DFT results

the reaction Si3H8* → SiH3SiHSiH3* + H* on Si-terminated PtSi(011) (axes b < a < c) precovered with 3.8 CH3 per nm², 1.58 nm² cell by harmonic transition-state theory on RPBE//rev-vdW-DF2 (remark: the reactant is unbound in this method, so this means little) → log10 of the forward rate constant in s⁻¹ at 200 °C 9.0, log10 of the forward rate constant in s⁻¹ at 300 °C 9.5, log10 of the forward rate constant in s⁻¹ at 400 °C 9.8
the reaction HfH(cyclo[CCHCHCHCH])Cp(NH)* → HfHCp(NH)* + cyclo[CCHCHCHCH]* on Hf/N-terminated HfN(100) by harmonic transition-state theory on optB88-vdW//rev-vdW-DF2 (remark: the same calculation in rev-vdW-DF2 missed its lab check on barriers; only an estimate, as no saddle converged) → log10 of the forward rate constant in s⁻¹ at 200 °C -2.4, log10 of the forward rate constant in s⁻¹ at 300 °C 0.2, log10 of the forward rate constant in s⁻¹ at 400 °C 2.1, log10 of the reverse rate constant in s⁻¹ at 300 °C, per site at unit coverages 5.5
reaction Rh(CH2CHCHCH2)(Cp)* + O* → Rh(CH2CHCHCH2)* + cyclo[CH(O)CHCHCHCH]* on Rh(111) by harmonic transition-state theory on optB88-vdW//rev-vdW-DF2 (remark: the same calculation in rev-vdW-DF2 missed its lab check on barriers; an adsorbate's ring lies on the surface, and has nearly left its metal; a lower path, on which other bonds change too, may exist; only an estimate, as no saddle converged) → log₁₀(k_1/s⁻¹), forward step, per site with θ = 1 for each adsorbed reactant, T = 200 °C -3.4, log₁₀(k_1/s⁻¹), forward step, per site with θ = 1 for each adsorbed reactant, T = 300 °C -0.6, log₁₀(k_1/s⁻¹), forward step, per site with θ = 1 for each adsorbed reactant, T = 400 °C 1.3
reaction Al(N(CH3)2)* → Al* + N(CH3)2* on Al/Rh-terminated RhAl(110) precovered with 4.0 Cl per nm², 1.01 nm² surface supercell by harmonic transition-state theory on r2SCAN+rVV10//rev-vdW-DF2 (remark: the same calculation in rev-vdW-DF2 missed its lab check on clean surfaces' barriers; the barrier may be too high, as the path starts above the reactants' lowest state; the layer rearranges into a higher form than its reference, and a lower one may exist) → log10 of the forward rate constant in s⁻¹ at 200 °C -8.4, log10 of the forward rate constant in s⁻¹ at 300 °C -4.9, log10 of the forward rate constant in s⁻¹ at 400 °C -2.4